First-principles data

formula, system, theory, remark, result
bilayer of WSiGeN4 (N-Si-N-W-N-Ge-N from the bottom) on MoSi2N4 midway between AbBcBbA BaAcAaB and AbBcBbA CbBaBbC stacking, "stacking order: bottom → top, anions: uppercase, in-plane lattices: strained to match", DFT (LDA), not checked against measurements, energy relative to AbBcBbA BaAcAaB stacking 36.11 meV per unit cell; interlayer spacing between the facing atomic planes 3.112 Å; electrostatic potential step (vacuum above minus below) -542.3 mV
bilayer of WSiGeN4 (N-Ge-N-W-N-Si-N from the bottom) on WSi2N4 in AbBcBbA CbBaBbC stacking, "stacking order: bottom → top, anions: uppercase, in-plane lattices: strained to match", optB86b-vdW, not checked against measurements, energy relative to AbBcBbA BaAcAaB stacking 35.71 meV per unit cell; interlayer spacing between the facing atomic planes 3.043 Å; electrostatic potential step (vacuum above minus below) 520.2 mV; interlayer shear mode of rigid layers 8.6 cm-1; interlayer breathing mode of rigid layers 24.9 cm-1